{"formula": "the gas-phase reaction Rh(iPr-amd)(chd) + H2 → RhH(chd) + HiPr-amd", "case": "chd: 1,3-cyclohexadiene, iPr-amd: N,N'-diisopropylacetamidinato", "xc": "transition-state theory on CCSD(T)//PBE0-D3(BJ)", "remark": "not checked against measurements; the saddle lies below the separated products; oxidative addition wasn't searched", "log10 of the pseudo-first-order rate coefficient (s⁻¹) at 400 °C under 100 Pa of the co-reactant": -1.5}